Computed values

an isolated Pt adatom at the B-type step (triangular microfacet) on Al(111) was studied in r²SCAN+rVV10 (remark: the adatom is metastable, as it's lower once it enters or rearranges the surface), where its distance to the nearest Al atom (at the step's foot) equals 2.35 Å and its magnitude of its Hirshfeld spin moment (at the step's foot) equals 0.00 μB.